formula; space group; system; functional; e²qQ/h of ⁷³Ge [MHz]; net spin within the atom's Voronoi cell [electrons]
rutile germanium dioxide; -; germanium-site platinum, charge +1, spin 1/2, about D2h symmetry, nucleus: Ge with 6 O at 1.87 to 1.93 Å, 3.47 Å from the atom with the most spin, mean of 4 alike; r2SCAN on HSE06 geometries; 17.4; -0.001
monoclinic zirconia; P2_1/c, No. 14; zirconium-site silicon adjacent to zirconium-site germanium, charge +1, spin 1/2, about C1 symmetry, nucleus: Ge with 5 O at 1.80 to 1.93 Å, part of the defect, 4.77 Å from the atom with the most spin; r2SCAN on HSE06 geometries; -21.7; 0.000